Computed values

KCoZnH6 (P312) by r2SCAN shifted to the HSE06 gap → ordinary refractive index at 589 nm 1.96, RI at 589 nm (along c) 1.76
C11H13NO (P21) by r2SCAN+rVV10 shifted to the HSE06 gap → refractive index na at 589 nm 1.68, refractive index at 589 nm for light polarized along b 1.78, refractive index n for 589 nm light polarised normal to (001) 2.03
hexagonal gadolinium oxysulfide (P-3m1) by r2SCAN shifted to the HSE06 gap → ordinary refractive index at 589 nm 2.24, RI at 589 nm (along c) 2.25 [measured: refractive index = 2.2]
Sn4SF6 (Cmc21) by r2SCAN+rVV10 shifted to the HSE06 gap → refractive index na at 589 nm 2.13, refractive index at 589 nm for light polarized along b 2.21, RI at 589 nm (along c) 2.23
Rb2PbCe2S6 (C2/m) by r2SCAN+rVV10 shifted to the HSE06 gap → refractive index n for 589 nm light polarised normal to (001) 2.31, refractive index na at 589 nm 2.93, refractive index at 589 nm for light polarized along b 2.96
Na2CaThF8 (I-4m2) by r2SCAN shifted to the HSE06 gap → ordinary refractive index at 589 nm 1.47, RI at 589 nm (along c) 1.48
BaSb2Xe5F22 (Fmmm) by r2SCAN shifted to the HSE06 gap → refractive index na at 589 nm 1.47, refractive index at 589 nm for light polarized along b 1.69, RI at 589 nm (along c) 1.57
C8H10Cl2O4Pb2 (P21/c) by r2SCAN+rVV10 shifted to the HSE06 gap → real part of the refractive index at 589 nm with the electric field 48° off the a axis 1.87, refractive index at 589 nm for light polarized along b 1.90, n (λ = 589 nm, E at 42° to c) 1.95
Er2SiBr2 (P-3m1) by r2SCAN+rVV10 shifted to the HSE06 gap → ordinary refractive index at 589 nm 1.85, RI at 589 nm (along c) 3.12
CsLi2I2Cl (Cmcm) by r2SCAN+rVV10 shifted to the HSE06 gap → refractive index na at 589 nm 1.80, refractive index at 589 nm for light polarized along b 1.78, RI at 589 nm (along c) 1.80
MgAl2Se4 (I-4) by r2SCAN+rVV10 shifted to the HSE06 gap → ordinary refractive index at 589 nm 2.36, RI at 589 nm (along c) 2.37
SnV2Br6 (C2/m) by r2SCAN+U+rVV10 shifted to the HSE06 gap → n (λ = 589 nm, E at 38° to c) 2.12, refractive index at 589 nm for light polarized along b 2.20, real part of the refractive index at 589 nm with the electric field 51° off the a axis 2.25
C16H15NO3S2 (P-1) by r2SCAN+rVV10 shifted to the HSE06 gap → refractive index at 589 nm for light polarized at 45° to b 1.61, n (λ = 589 nm, E at 35° to c) 1.85, real part of the refractive index at 589 nm with the electric field 22° off the a axis 2.12
Li3V2O2(PO4)2 (P-1) by r2SCAN+U shifted to the HSE06 gap → refractive index at 589 nm for light polarized at 22° to b 1.81, real part of the refractive index at 589 nm with the electric field 25° off the a axis 1.85, n (λ = 589 nm, E at 6° to c) 3.00
Ba3AlSb3 (Cmce) by r2SCAN+rVV10 shifted to the HSE06 gap → refractive index na at 589 nm 3.51, refractive index at 589 nm for light polarized along b 3.55, RI at 589 nm (along c) 3.54
Ba4GdSbO8 (Cmmm) by r2SCAN shifted to the HSE06 gap → refractive index na at 589 nm 1.94, refractive index at 589 nm for light polarized along b 1.98, RI at 589 nm (along c) 1.94
CrO(PO4) (Cc) by r2SCAN+U shifted to the HSE06 gap → real part of the refractive index at 589 nm with the electric field 25° off the a axis 1.89, n (λ = 589 nm, E at 35° to c) 1.95, refractive index at 589 nm for light polarized along b 1.97
Y(SeO3)F (P-1) by r2SCAN shifted to the HSE06 gap → real part of the refractive index at 589 nm with the electric field 19° off the a axis 1.63, n (λ = 589 nm, E at 7° to c) 1.75, refractive index at 589 nm for light polarized at 9° to b 1.81
C2H8NO2P (P21/c) by r2SCAN+rVV10 shifted to the HSE06 gap → real part of the refractive index at 589 nm with the electric field 40° off the a axis 1.60, n (λ = 589 nm, E at 31° to c) 1.62, refractive index at 589 nm for light polarized along b 1.62
Ca6MnN5 (P63/mcm) by r2SCAN shifted to the HSE06 gap → ordinary refractive index at 589 nm 2.44, RI at 589 nm (along c) 2.58
MgH2F6 (C2/c) by r2SCAN shifted to the HSE06 gap → n (λ = 589 nm, E at 16° to c) 1.28, refractive index at 589 nm for light polarized along b 1.35, real part of the refractive index at 589 nm with the electric field 33° off the a axis 1.42
Cu3In2GaSe6 (C2) by r2SCAN shifted to the HSE06 gap → refractive index at 589 nm for light polarized along b 3.15, real part of the refractive index at 589 nm with the electric field 12° off the a axis 3.20, n (λ = 589 nm, E at 30° to c) 3.21
K2AsS3 (C2/m) by r2SCAN+rVV10 shifted to the HSE06 gap → refractive index na at 589 nm 2.07, refractive index at 589 nm for light polarized along b 2.11, refractive index n for 589 nm light polarised normal to (001) 2.12
PrBiCu2O2Se2 (P4mm) by r2SCAN shifted to the HSE06 gap → ordinary refractive index at 589 nm 3.23, RI at 589 nm (along c) 3.33